Task: estimate the r2SCAN with semicore states result for a Ga atom (bonded to 4 O at 1.85 to 1.88 Å) (the lower in coupling of 2 such) in low-density amorphous InGaZnO4 (4.75 g/cm³) (defect-free, quenched sample 6) (remark: such values missed their lab check; a learned potential made the glass).
Answer: gallium-71 quadrupolar coupling C_Q 11.1 MHz

Task: estimate the DFT-PBEsol result for fluorine hopping between interstitial positions in Ag (space group Fm-3m) (path: the lowest for long-range travel) (remark: this method missed its lab check).
Answer: minimum eigenvalue of ΔP_ij = P_ij(saddle) − ⟨P_ij(ground state)⟩, averaged over orientations, P being the elastic dipole tensor (positive for expansion) -3.1 eV, intermediate principal component of the activation elastic dipole, saddle point minus orientation-averaged ground state (positive if it expands the crystal) 3.8 eV and largest principal value of the saddle-point elastic dipole tensor relative to the orientationally averaged ground-state dipole tensor (positive for lattice expansion) 3.8 eV

Q: What does ωB97M-V//ωB97X-D3(BJ) give for the electron-induced heterolytic cleavage RuCl3Br → RuCl2Br⁺ + Cl⁻ in the gas phase (remark: not checked against measurements; a ground state's spin is unsure)?
A: The 0 K thermochemical threshold energy is 8.38 eV.

Task: estimate the ωB97M-V//r2SCAN+rVV10 result for the reaction Zn* + 2 F* + CH3OH(g) → Zn vacancy + ZnF(OCH3)(g) + HF(g) at a top Zn atom (originally bonded to 4 F and 1 O) on fluorinated hexagonal wurtzite (P6_3mc) ZnO(10-10) with 11.9 F/nm² (1.34 nm² cell) (remark: r2SCAN+rVV10 missed its lab check on which materials etch; the surface is metastable, as it has a lower form).
Answer: overall reaction energy per atom removed 3.07 eV

Q: What does ωB97M-V//ωB97X-D3(BJ) give for the gas-phase dissociative ionization e⁻ + GeBr2I2 → GeBrI2 + Br⁺ + 2 e⁻ (remark: not checked against measurements)?
A: The 0 K thermochemical threshold energy is 14.59 eV.

Task: estimate the r2SCAN ΔSCF on r2SCAN+rVV10 geometries result for a C atom (in C6H17HfN2; bonded to 2 H, N and C; one of 2 alike) of the adsorbed product of the step O-Hf(NEtMe)3* + H2 → O-HfH(NEtMe)2* + HNEtMe (earlier: Hf(NEtMe)4 binds at O-H and loses NEtMe as HNEtMe) on (101) face of alpha-cristobalite SiO2 carrying 4.9 hydroxyls per square nanometre as single silanols (coverage 0.61 per nm²) (remark: its lab check passed, but had no case like this; the product may have lower forms).
Answer: C 1s XPS peak position on a binding-energy scale zeroed at the adsorbate-free surface's vacuum level and calibrated with one measured line 290.60 eV

Task: estimate the DD-r2SCAN result for copper at a substitutional site in diamond cubic Si (net spin 1 μB at charge 0 and 0 μB at charge -1) (remark: the spin is unsure; a lower electronic state was found; such values missed their lab check).
Answer: vertical PL energy, conduction band electron captured by the defect at q = 0 0.46 eV, vertical optical transition energy for electron ionization at q = -1 0.81 eV, vertical photoluminescence energy for hole capture at charge -1 0.34 eV and vertical absorption energy for exciting a valence band electron to the defect at charge 0 0.68 eV

Task: estimate the DFT-HSE06 result for a Si dangling bond (backed by three O) near the interface of SiO2 on Si(001) under 1.5% biaxial compression (3.3 Å into the amorphous SiO2 from interface 2) (remark: one site in one model; this method missed its lab check).
Answer: spacing of the (q/q−1) and (q+1/q) charge transition levels, U_eff = ε(q/q−1) − ε(q+1/q), at q = 0 1.41 eV

Q: What does HSE06 (partly with r2SCAN force constants) + T-matrix and Boltzmann transport give for Nb on Mg's site in MgO (space group Fm-3m) (neutral, 3 unpaired electrons, 1e20 defects/cm³) (remark: the same calculation in r2SCAN missed its lab check; leaves out scattering by the defect's spin or reorientation)?
A: The mean phonon-defect scattering rate at 2 THz (force-constant perturbation only) is 0.26 ns⁻¹, the mean phonon-defect scattering rate at 3 THz (force-constant perturbation only) is 1.2 ns⁻¹, the mean phonon-defect scattering rate at 4 THz (force-constant perturbation only) is 3.6 ns⁻¹, the mean phonon-defect scattering rate at 6 THz (force-constant perturbation only) is 15 ns⁻¹, the mean phonon-defect scattering rate at 8 THz (force-constant perturbation only) is 38 ns⁻¹ and the mean phonon-defect scattering rate at 12 THz (force-constant perturbation only) is 130 ns⁻¹.

Q: What does transition-state theory on optB88-vdW//r2SCAN+rVV10 give for the reaction O-H* + Mo(NMe2)4 → O-Mo(NMe2)3* + HNMe2 (Mo(NMe2)4 = tetrakis(dimethylamido)molybdenum) at a full inhibitor layer of bis(dimethylamino)dimethylsilane (bound by SiMe2(NMe2)2 + H* → SiC4H12N* + C2H7N; 1.8 per nm²), less one molecule per cell, on a-Al2O3 slab with 7.2 surface OH per nm² (1.11 nm² cell, gas at 10 Pa) (remark: not checked against measurements; an unconfirmed saddle; one patch of a glass that a learned potential made; the slab has a lower form; with estimated vibrations)?
A: The log10 of the backward rate constant (s⁻¹) at 250 °C is 7.6 and the log10 of the reaction probability at 250 °C is -1.1.

Q: What does r2SCAN+rVV10 give for a wurtzite Al0.67Sc0.33N(0001) capacitor with short-circuited Pt(111) electrodes (8 cation planes thick, ordered alloy with zigzag chains of the rarer cation, fcc Pt strained to fit the film, single domain, with 1 N added for each outermost cation at its top interface) (remark: not checked against measurements; an interface reacted)?
A: The interface-averaged electron Schottky barrier in the up-polarized state minus that in the down-polarized state is -0.43 eV, the net energy change on reversing the polarization from down to up is -1.37 J/m^2 and the top-electrode voltage that equalises the energies of the two polarisation states (to first order) is 0.65 V.

Q: What does r2SCAN ΔSCF give for an O atom (bonded to 2 Ta at 2.01 to 2.09 Å and 1 Hf at 2.14 Å; 1.7 Å into the amorphous HfO2 from the electrode's outer plane) in a stack of TaN(001)–amorphous HfO2–TaN(001) junction with O added at an areal density of 4.8 nm⁻² (remark: atoms' shifts narrowly missed their lab check; one small model of the interface; the stack has a lower, rebuilt form; the shift's zero is unsure by a few tenths of an eV)?
A: The ΔE_B(O 1s) relative to the a-HfO2 average taken 3–5.5 Å from the metal electrode is -0.38 eV.